Computed values

diamond cubic Si (No. 227), tellurium–nitrogen defect pair (Te_Si–N_Si), q = +1, C3v by DFT (r2SCAN) -> ⟨d(N–Si)⟩ (defect N, 3 neighbors, 64-site cell, 1 k-point) 1.841 Å, net spin magnetic moment 0 μB